formula & case & functional & remark & BE(Pt 4f7/2) relative to the Fermi edge with single-line experimental calibration [eV] & Pt 4f7/2 binding energy shift relative to the substrate peak [eV] \\
\hline
bare Pt(111) & surface Pt atom (bonded to 9 Pt, and to C of the adsorbate; 0.2 Å above the adsorbate-free surface's top heavy atom; one of 2 alike) beside reacted InMe3 (split into CH3In (on Pt) and 2 × CH3 (on Pt)), coverage 0.94 per nm² & PBEsol ΔSCF on r²SCAN+rVV10 geometries & its lab check passed, but had no case like this; other products may be lower & 71.41 & 0.35 \\